Calculated properties

compound; system; theory; remark; result
MgO in the rock-salt structure with Ba occupying 4 of the 16 Mg sites in the cell; one SQS supercell relaxed to zero stress, P1 symmetry, a_pc ≤ b_pc ≤ c_pc, monodomain, fixed-strain response at T = 0 K; r²SCAN+rVV10 with PBEsol's Born charges and ε∞; "not checked against measurements; the rock-salt cell is probably only metastable; the rock-salt cell is partly reconstructed; r2SCAN+rVV10 misses the rise in permittivity seen in real (Be,Mg)O films"; "c-axis relative permittivity between −1 and +1 MV/cm 14.1; induced polarization P_ind at E = 1 MV/cm (along c, stiffer polarity) 1.13 μC/cm2; stored energy density at 1 MV/cm along c (stiffer field polarity) 0.56 J/cm³; polarization change ΔP from 0 to 1 MV/cm along the softer of the ±c directions 1.19 μC/cm2; U_stored (E = 1 MV/cm, E ∥ c, softer polarity) 0.61 J/cm³"
Ca/Zr co-doped SrTiO3 perovskite (4 Ca replacing Sr and 4 Zr replacing Ti per 8 f.u.); one SQS supercell relaxed to zero stress, P1 symmetry, a_pc ≤ b_pc ≤ c_pc, monodomain, fixed-strain response at T = 0 K; PBEsol; "the same calculation in r2SCAN+rVV10 missed its lab check; the perovskite cell's tilts and polarity may come from its cation order; seems to include a switch that may be irreversible; the cell is polar, so this may be a frozen ferroelectric's response; omits the quantum motion that keeps real SrTiO3 non-polar"; "effective k value along a over ±1 MV/cm 107; dielectric polarisation induced along a by a 1 MV cm⁻¹ field in the lower-permittivity sense 5.72 μC/cm2; a-axis stored energy density U at 1 MV/cm for the stiffer polarity 2.69 J/cm³; polarization change ΔP along a under 1 MV/cm applied in the dielectrically softer sense 13.11 μC/cm2; energy storage density (ESD) at 1 MV/cm in the softer of the ±a directions 3.75 J/cm³"